First-principles data

- single Li adatom on a freestanding 1T-PtSe₂ monolayer: HSE06 (remark: such sites, shapes and spins missed their lab check) vertical distance of Li above the outermost atomic plane, charge 0 1.27 angstrom, Bader net charge on lithium in charge state 0 0.89 e, total magnetic moment (spin only) in charge state -1 0.0 Bohr magnetons, distance from Li to the nearest Se atom, charge state q = -1 2.44 angstrom, vertical distance of Li above the outermost atomic plane, charge -1 1.05 angstrom, Bader net charge on lithium in charge state -1 0.88 e
- Li adatom defect in free-standing monolayer MoSe₂ (2H phase): HSE06 (remark: such sites, shapes and spins missed their lab check) vertical distance of Li above the outermost atomic plane, charge 0 1.50 angstrom, Bader net charge on lithium in charge state 0 0.89 e, total magnetic moment (spin only) in charge state -1 2 Bohr magnetons, distance from Li to the nearest Se atom, charge state q = -1 2.42 angstrom, vertical distance of Li above the outermost atomic plane, charge -1 1.43 angstrom, Bader net charge on lithium in charge state -1 0.88 e